Simulation summary

We ran r²SCAN on the recoil ejection of Pd from the surface of bare Pd(100) slab (outward kick perpendicular to the surface on the top-layer Pd that is the highest atom, 8 Pd-Pd surface bonds, 1.21 nm² supercell at 0 K) and found that its mean length of its Pd-Pd bonds to the surface (before the kick) is 2.75 Å, its Bader charge of the kicked Pd (before the kick) is -0.03 e and its mean Bader charge of the Pd bonded to it (before the kick) is 0.00 e.